formula	theory	remark	log₁₀ of the forward rate constant k_f (s⁻¹) at 200 °C	log₁₀ of the forward rate constant k_f (s⁻¹) at 300 °C	log₁₀ of the forward rate constant k_f (s⁻¹) at 400 °C
decomposition of surface-bound Ru(cyclo-C(CH₂CH₂)CHCHCHCHCH)(CH₂CHCHCH₂) to adsorbed Ru(CH₂CHCHCH₂) and adsorbed cyclo-C(CH₂CH₂)CHCHCHCHCH on ruthenium (101̄5)	harmonic transition-state theory on RPBE//rev-vdW-DF2	a bond is so stretched that an adsorbate may be little more than its pieces; the barrier may be too low, as DFT didn't follow the whole path	9.0	9.6	10.1